Calculated properties

formula & system & method & remark & result \\
\hline
clean Si(100)-p(2×2) with buckled dimers & Zn atom (in CH3Zn; bonded to C, and to Si of the surface) of reacted ZnMe2 (split into CH3Zn (on Si) and CH3 (on Si)), adsorption density 0.85 nm⁻² & r²SCAN+rVV10 & other products may be lower & bond length Zn-C 1.92 Å; bond length Zn-Si (to the surface) 2.33 Å; height above the adsorbate-free surface's top heavy atom 1.9 Å \\
bare amorphous InGaZnO4 & Zn atom (in C2H5Zn; bonded to C, and to 2 O of the surface) of reacted ZnEt2 (split into C2H5Zn (on O) and C2H5 (on In)), coverage 0.86 per nm² & r²SCAN+rVV10 & one small patch, and a learned potential made the glass; other products may be lower & bond length Zn-C 1.94 Å; bond length Zn-O (to the surface) 2.00 Å; height above the adsorbate-free surface's top heavy atom -0.5 Å \\